Relaxed structures from a DFT study of C on As's site next to a vacancy of Ga in GaAs (F-43m)

They can include metastable forms and reference structures, such as a clean host or a free molecule. Learned potentials proposed many of the starting structures, and made any amorphous part.

A periodic cell (As107CGa107, charge -1, net moment 1 μB), relaxed in HSE06:
215
Lattice="0 0 -17.0037 17.0042 0 0 0 -17.0043 0" pbc="T T T"
Ga 11.332 -5.67 -17.001
Ga 16.985 -5.658 -16.986
Ga 14.176 -2.85 -16.985
As 1.396 -15.67 -15.671
As 4.164 -1.434 -15.667
As 7.064 -15.592 -15.606
As 12.769 -15.593 -15.597
As 4.242 -12.775 -15.614
As 9.917 -12.76 -15.592
As 15.596 -12.767 -15.598
As 1.414 -9.921 -15.595
As 7.076 -9.92 -15.591
As 12.752 -9.928 -15.586
As 4.24 -7.072 -15.592
As 9.908 -7.085 -15.585
As 15.579 -7.095 -15.578
As 12.742 -4.257 -15.577
As 1.409 -4.235 -15.6
As 7.07 -4.24 -15.594
As 9.92 -1.415 -15.588
As 15.604 -1.419 -15.607
Ga 2.833 -17 -14.201
Ga 0.013 -14.224 -14.226
Ga 5.658 -14.175 -14.179
Ga 11.346 -14.178 -14.181
Ga 2.825 -11.351 -14.185
Ga 14.177 -11.35 -14.176
Ga 8.5 -11.337 -14.177
Ga 5.657 -8.494 -14.179
Ga 11.333 -8.505 -14.172
Ga 17.002 -8.508 -14.167
Ga 2.817 -5.651 -14.184
Ga 8.487 -5.661 -14.174
Ga 14.165 -5.672 -14.162
Ga 5.612 -2.817 -14.223
Ga 11.331 -2.833 -14.164
Ga 16.985 -2.847 -14.178
Ga 8.49 -0.002 -14.18
Ga 14.188 -0.012 -14.187
As 4.243 -15.59 -12.762
As 9.919 -15.591 -12.761
As 15.594 -15.594 -12.763
As 1.409 -12.781 -12.78
As 7.081 -12.754 -12.761
As 12.756 -12.76 -12.754
As 4.243 -9.92 -12.764
As 9.915 -9.92 -12.753
As 15.587 -9.928 -12.75
As 1.413 -7.08 -12.754
As 7.075 -7.081 -12.753
As 4.24 -4.241 -12.763
As 1.412 -1.416 -12.77
As 7.055 -1.42 -12.781
As 12.758 -1.417 -12.756
As 12.747 -7.088 -12.746
As 15.579 -4.255 -12.74
As 9.908 -4.248 -12.749
Ga 5.663 -17.002 -11.344
Ga 11.344 -17.002 -11.334
Ga 2.829 -14.174 -11.34
Ga 8.504 -14.17 -11.343
Ga 14.182 -14.177 -11.339
Ga 0.005 -11.353 -11.342
Ga 5.663 -11.333 -11.342
Ga 11.34 -11.337 -11.338
Ga 2.825 -8.501 -11.334
Ga 8.498 -8.497 -11.337
Ga 14.173 -8.504 -11.33
Ga 5.657 -5.654 -11.341
Ga 11.333 -5.662 -11.33
Ga 17.002 -5.666 -11.327
Ga 2.825 -2.823 -11.343
Ga 8.484 -2.824 -11.344
Ga 14.17 -2.83 -11.326
Ga 0.009 -0.003 -11.34
As 1.417 -15.587 -9.915
As 7.083 -15.583 -9.925
As 12.771 -15.593 -9.91
As 9.922 -12.753 -9.921
As 15.594 -12.761 -9.914
As 4.247 -12.748 -9.926
As 1.415 -9.924 -9.911
As 7.082 -9.914 -9.921
As 12.754 -9.92 -9.915
As 4.244 -7.071 -9.916
As 9.915 -7.081 -9.915
As 15.587 -7.084 -9.907
As 1.415 -4.239 -9.913
As 7.076 -4.242 -9.915
As 12.752 -4.247 -9.907
As 4.245 -1.41 -9.923
As 9.919 -1.417 -9.916
As 15.592 -1.411 -9.914
Ga 2.839 -17.001 -8.489
Ga 8.504 -16.993 -8.501
Ga 14.199 -16.999 -8.471
Ga 0.004 -14.175 -8.48
Ga 5.664 -14.163 -8.505
Ga 11.35 -14.168 -8.505
Ga 2.83 -11.347 -8.487
Ga 8.505 -11.331 -8.504
Ga 14.179 -11.336 -8.499
Ga 0.005 -8.492 -8.483
Ga 5.663 -8.492 -8.503
Ga 11.34 -8.496 -8.497
Ga 2.824 -5.651 -8.485
Ga 8.5 -5.657 -8.498
Ga 14.177 -5.658 -8.484
Ga 0.006 -2.815 -8.484
Ga 5.655 -2.821 -8.496
Ga 11.35 -2.822 -8.481
As 4.238 -15.556 -7.085
As 9.932 -15.584 -7.087
As 1.429 -12.772 -7.062
As 12.765 -12.754 -7.081
As 7.088 -12.745 -7.09
As 4.247 -9.908 -7.087
As 9.922 -9.914 -7.082
As 15.594 -9.92 -7.075
As 1.409 -7.055 -7.054
As 7.082 -7.074 -7.082
As 12.756 -7.08 -7.075
As 4.242 -4.223 -7.06
As 9.917 -4.242 -7.075
As 15.596 -4.236 -7.068
As 1.407 -1.387 -7.065
As 7.079 -1.408 -7.08
As 12.786 -1.418 -7.053
As 15.628 -15.602 -7.041
Ga 5.658 -16.961 -5.675
Ga 11.351 -17 -5.66
Ga 8.518 -14.157 -5.677
Ga 14.192 -14.172 -5.663
Ga 0.004 -11.353 -5.66
Ga 5.664 -11.328 -5.671
Ga 11.35 -11.33 -5.667
Ga 2.829 -8.495 -5.661
Ga 8.505 -8.492 -5.665
Ga 14.182 -8.496 -5.658
Ga 5.659 -5.657 -5.66
Ga 11.346 -5.653 -5.656
Ga 8.496 -2.822 -5.657
Ga 2.766 -14.242 -5.588
Ga 0.012 -5.61 -5.611
Ga 2.802 -2.795 -5.629
Ga 14.236 -2.806 -5.607
Ga 0.097 -16.935 -5.548
As 7.101 -15.569 -4.264
As 4.24 -12.747 -4.278
As 9.933 -12.747 -4.25
As 7.084 -9.909 -4.252
As 4.261 -1.372 -4.254
As 12.771 -15.591 -4.244
As 15.625 -12.791 -4.234
As 1.417 -9.919 -4.248
As 12.771 -9.924 -4.242
As 4.243 -7.074 -4.244
As 9.921 -7.074 -4.244
As 15.593 -7.072 -4.241
As 1.395 -4.166 -4.164
As 7.067 -4.233 -4.244
As 12.769 -4.237 -4.242
As 9.924 -1.411 -4.247
As 15.683 -1.415 -4.174
As 1.667 -15.779 -4.05
Ga 0.095 -14.281 -2.901
Ga 5.658 -14.157 -2.868
Ga 8.499 -16.998 -2.837
Ga 11.351 -14.174 -2.835
Ga 14.197 -11.362 -2.836
Ga 2.839 -11.344 -2.834
Ga 8.505 -11.333 -2.841
Ga 0.009 -8.495 -2.828
Ga 5.664 -8.491 -2.833
Ga 11.344 -8.502 -2.832
Ga 8.492 -5.656 -2.827
Ga 2.833 -5.635 -2.835
Ga 14.187 -5.649 -2.819
Ga 5.63 -2.811 -2.814
Ga 11.347 -2.825 -2.824
Ga 14.21 -0.001 -2.829
Ga 0.154 -2.661 -2.574
As 4.251 -15.584 -1.472
As 15.683 -15.659 -1.417
As 9.923 -15.588 -1.419
As 1.406 -12.767 -1.443
As 7.081 -12.752 -1.422
As 12.785 -12.781 -1.412
As 4.246 -9.911 -1.42
As 9.919 -9.918 -1.413
As 15.591 -9.92 -1.419
As 1.412 -7.065 -1.414
As 7.056 -7.055 -1.41
As 12.757 -7.079 -1.413
As 4.165 -4.17 -1.396
As 9.92 -4.246 -1.416
As 15.601 -4.231 -1.411
As 7.084 -1.413 -1.418
As 12.77 -1.418 -1.413
C 1.126 -1.707 -1.127
Ga 2.567 -2.673 -0.16
Ga 0.158 -0.255 -0.175
Ga 2.802 -14.205 -0.039
Ga 8.495 -14.177 -0.009
Ga 14.236 -14.228 -0.025
Ga 11.349 -11.354 -0.008
Ga 0.006 -11.349 -0.015
Ga 5.656 -11.338 -0.009
Ga 2.825 -8.491 -0.007
Ga 8.485 -8.491 -0.006
Ga 14.169 -8.508 0
Ga 5.613 -5.613 -0.012
Ga 8.5 -2.829 -0.001
Ga 5.624 -0.015 -0.027
Ga 11.347 -0.006 -0.006

A periodic cell (As107CGa107, charge -2, net moment 2 μB), relaxed in HSE06:
215
Lattice="0 0 -17.0037 17.0042 0 0 0 -17.0043 0" pbc="T T T"
Ga 11.368 -17 -16.999
Ga 17 -11.354 -17
Ga 11.366 -5.636 -17
Ga 5.627 0 -17.002
Ga 14.291 -2.721 -16.942
As 1.412 -4.157 -15.65
As 4.158 -1.432 -15.666
As 15.799 -1.218 -15.711
As 1.32 -15.641 -15.614
As 7.072 -15.594 -15.595
As 12.787 -15.586 -15.59
As 4.209 -12.789 -15.603
As 9.918 -12.759 -15.59
As 15.562 -12.762 -15.6
As 1.409 -9.916 -15.593
As 7.071 -9.926 -15.595
As 12.749 -9.912 -15.591
As 4.24 -7.071 -15.595
As 9.923 -7.069 -15.595
As 15.59 -7.069 -15.593
As 7.071 -4.241 -15.597
As 12.797 -4.206 -15.601
As 9.924 -1.412 -15.592
Ga 5.647 -14.182 -14.182
Ga 11.354 -14.187 -14.187
Ga 16.972 -14.192 -14.187
Ga 2.818 -11.348 -14.183
Ga 8.495 -11.342 -14.178
Ga 14.17 -11.34 -14.18
Ga 5.653 -8.498 -14.182
Ga 11.332 -8.496 -14.175
Ga 17 -8.491 -14.177
Ga 8.494 -5.656 -14.18
Ga 14.17 -5.651 -14.173
Ga 2.808 -5.605 -14.23
Ga 5.606 -2.817 -14.227
Ga 11.353 -2.827 -14.177
Ga 16.927 -2.775 -14.234
Ga 14.244 -0.061 -14.241
Ga 2.779 -0.012 -14.209
Ga 8.496 -0.003 -14.178
As 4.223 -15.601 -12.774
As 9.918 -15.589 -12.76
As 15.562 -15.593 -12.75
As 1.402 -12.764 -12.764
As 7.071 -12.76 -12.762
As 12.749 -12.753 -12.754
As 4.241 -9.925 -12.765
As 9.912 -9.92 -12.758
As 15.583 -9.914 -12.757
As 1.419 -7.056 -12.782
As 7.08 -7.084 -12.763
As 12.75 -7.079 -12.757
As 4.237 -4.241 -12.767
As 9.92 -4.244 -12.762
As 15.592 -4.242 -12.762
As 1.395 -1.433 -12.761
As 7.055 -1.422 -12.784
As 12.771 -1.405 -12.77
Ga 2.823 -8.493 -11.357
Ga 5.658 -5.661 -11.352
Ga 8.492 -2.827 -11.354
Ga 5.652 -0.004 -11.35
Ga 17.002 -17.002 -11.348
Ga 2.821 -14.181 -11.345
Ga 8.495 -14.177 -11.342
Ga 14.166 -14.175 -11.332
Ga 5.658 -11.341 -11.342
Ga 11.333 -11.338 -11.339
Ga 16.995 -11.34 -11.339
Ga 8.497 -8.5 -11.341
Ga 14.169 -8.495 -11.337
Ga 11.335 -5.66 -11.338
Ga 17.001 -5.657 -11.347
Ga 2.82 -2.825 -11.344
Ga 14.172 -2.83 -11.347
Ga 11.346 -0.003 -11.347
As 1.411 -15.591 -9.914
As 7.075 -15.594 -9.923
As 12.747 -15.59 -9.91
As 4.242 -12.762 -9.924
As 9.912 -12.756 -9.921
As 15.583 -12.753 -9.911
As 1.416 -9.921 -9.922
As 7.08 -9.923 -9.924
As 12.75 -9.917 -9.919
As 4.247 -7.087 -9.93
As 9.918 -7.084 -9.922
As 15.589 -7.077 -9.918
As 7.084 -4.25 -9.929
As 1.414 -4.249 -9.918
As 12.755 -4.245 -9.917
As 4.246 -1.418 -9.919
As 9.921 -1.418 -9.923
As 15.586 -1.415 -9.919
Ga 5.655 -14.181 -8.497
Ga 11.329 -14.173 -8.495
Ga 17 -14.176 -8.489
Ga 2.823 -11.355 -8.492
Ga 8.497 -11.34 -8.501
Ga 14.168 -11.333 -8.494
Ga 5.662 -8.506 -8.506
Ga 11.338 -8.498 -8.499
Ga 17.001 -8.5 -8.499
Ga 2.832 -5.67 -8.506
Ga 8.504 -5.663 -8.504
Ga 14.177 -5.654 -8.492
Ga 0.003 -2.825 -8.494
Ga 5.67 -2.834 -8.505
Ga 11.352 -2.825 -8.488
Ga 2.826 -0.007 -8.492
Ga 8.501 -0.002 -8.499
Ga 14.176 0 -8.491
As 4.241 -15.594 -7.072
As 9.92 -15.595 -7.072
As 15.59 -15.593 -7.069
As 1.419 -12.78 -7.056
As 7.08 -12.761 -7.084
As 12.748 -12.754 -7.081
As 4.247 -9.928 -7.086
As 9.918 -9.92 -7.085
As 15.588 -9.916 -7.076
As 1.416 -7.081 -7.08
As 7.087 -7.089 -7.09
As 12.757 -7.08 -7.08
As 4.257 -4.258 -7.094
As 9.926 -4.248 -7.081
As 15.592 -4.239 -7.069
As 1.417 -1.419 -7.069
As 7.082 -1.419 -7.077
As 12.78 -1.42 -7.053
Ga 8.494 -14.179 -5.656
Ga 14.167 -14.171 -5.655
Ga 5.658 -11.352 -5.661
Ga 11.335 -11.336 -5.659
Ga 16.999 -11.348 -5.657
Ga 2.831 -8.507 -5.667
Ga 8.504 -8.503 -5.664
Ga 14.176 -8.491 -5.653
Ga 5.673 -5.67 -5.67
Ga 11.352 -5.655 -5.655
Ga 2.846 -2.85 -5.659
Ga 8.511 -2.829 -5.659
Ga 11.359 -16.998 -5.643
Ga 2.807 -14.231 -5.605
Ga 0.012 -5.649 -5.649
Ga 14.231 -2.804 -5.599
Ga 0.002 -0.001 -5.626
Ga 5.648 -0.015 -5.649
As 7.083 -9.927 -4.25
As 4.255 -7.093 -4.257
As 7.092 -4.253 -4.253
As 1.41 -15.649 -4.159
As 7.072 -15.597 -4.242
As 12.785 -15.599 -4.221
As 4.236 -12.767 -4.242
As 9.918 -12.76 -4.245
As 15.591 -12.764 -4.244
As 1.413 -9.92 -4.248
As 12.756 -9.916 -4.244
As 9.926 -7.081 -4.248
As 15.592 -7.068 -4.238
As 1.415 -4.229 -4.232
As 12.77 -4.234 -4.236
As 4.225 -1.417 -4.233
As 9.929 -1.414 -4.237
As 15.657 -1.411 -4.154
Ga 16.905 -14.252 -2.774
Ga 5.605 -14.227 -2.818
Ga 11.353 -14.175 -2.831
Ga 2.815 -11.351 -2.823
Ga 8.491 -11.353 -2.827
Ga 14.17 -11.35 -2.832
Ga 0.002 -8.495 -2.824
Ga 5.668 -8.506 -2.833
Ga 11.352 -8.487 -2.825
Ga 2.845 -5.656 -2.849
Ga 8.512 -5.66 -2.83
Ga 14.23 -5.597 -2.805
Ga 5.65 -2.846 -2.847
Ga 11.372 -2.805 -2.806
Ga 8.498 -0.004 -2.821
Ga 14.281 -16.917 -2.74
Ga 0.246 -2.662 -2.667
Ga 2.648 -0.252 -2.676
C 1.704 -1.709 -1.71
As 4.158 -15.671 -1.435
As 9.926 -15.591 -1.413
As 1.383 -12.772 -1.437
As 7.054 -12.784 -1.423
As 12.769 -12.77 -1.406
As 4.242 -9.922 -1.419
As 9.921 -9.921 -1.418
As 15.586 -9.922 -1.416
As 1.416 -7.066 -1.419
As 7.081 -7.077 -1.419
As 12.782 -7.051 -1.42
As 4.226 -4.231 -1.417
As 9.93 -4.236 -1.415
As 15.663 -4.151 -1.414
As 7.064 -1.417 -1.418
As 12.805 -1.392 -1.404
As 15.792 -15.742 -1.221
Ga 2.651 -2.672 -0.253
Ga 14.247 -14.252 -0.082
Ga 2.761 -14.23 -0.023
Ga 8.498 -14.179 -0.004
Ga 5.645 -11.358 -0.006
Ga 11.346 -11.348 -0.006
Ga 2.824 -8.493 -0.008
Ga 8.5 -8.498 -0.005
Ga 14.177 -8.493 -0.001
Ga 0.002 -5.626 0.002
Ga 5.647 -5.649 -0.016
Ga 8.497 -2.821 -0.005
